According to r2SCAN, monoclinic Cs2MoO2S2 (No. 15) ((001) plane strained biaxially by -3.6%) has an a of 11.54 Å, a unit-cell edge length b of 7.454 Å, a c lattice constant of 10.14 Å, a calculated density of 3.898 g/cc, a mean nearest-neighbour (NN) spacing of 2.245 Å and a shortest Cs–X distance (X in the first shell) of 3.016 Å.
According to r2SCAN, trigonal In2GaAs3 (No. 156) has an a of 4.217 Å, a c lattice constant of 10.36 Å, a calculated density of 5.455 g/cc and a mean nearest-neighbour (NN) spacing of 2.547 Å.
At the r2SCAN level, triclinic InAu2Sb (No. 1) shows an a of 3.905 Å, a unit-cell edge length b of 4.149 Å, a c lattice constant of 5.607 Å, a calculated density of 11.86 g/cc, a mean nearest-neighbour (NN) spacing of 2.814 Å and an average distance from Sb to its 6 nearest neighbors of 2.878 Å.
At the PBEsol level, hcp barium (No. 194) shows an a of 4.336 Å, a c lattice constant of 7.098 Å, a calculated density of 3.947 g/cc and a mean nearest-neighbour (NN) spacing of 4.336 Å. Experimentally, Ba (Im-3m) has a density of 3.62 g/cm³ (298 K).
According to r2SCAN, monoclinic LuFCl2 (No. 15) (under 12 GPa) has an a of 8.485 Å, a unit-cell edge length b of 5.289 Å, a c lattice constant of 6.542 Å, a calculated density of 6.465 g/cc, a mean nearest-neighbour (NN) spacing of 2.351 Å and a shortest Cl–X distance (X in the first shell) of 2.622 Å.
According to r2SCAN, cubic MnRuNiAl (No. 216) has an a of 5.875 Å, a calculated density of 7.916 g/cc, a mean nearest-neighbour (NN) spacing of 2.544 Å, a shortest Mn–X distance (X in the first shell) of 2.544 Å and a first-shell Mn bond distance (max.) of 2.544 Å.
According to r2SCAN, orthorhombic BaCaAg2Sn2 (No. 44) ((100) plane strained biaxially by -0.75%) has an a of 4.945 Å, a unit-cell edge length b of 7.888 Å, a c lattice constant of 8.404 Å, a calculated density of 6.389 g/cc, a mean nearest-neighbour (NN) spacing of 2.996 Å and a shortest Sn–X distance (X in the first shell) of 2.839 Å.
According to r2SCAN, trigonal TiSi2C3 (No. 156) has an a of 3.152 Å, a c lattice constant of 15.67 Å, a calculated density of 3.450 g/cc, a mean nearest-neighbour (NN) spacing of 1.916 Å, a shortest Si–X distance (X in the first shell) of 1.859 Å and a first-shell Si bond distance (max.) of 1.920 Å.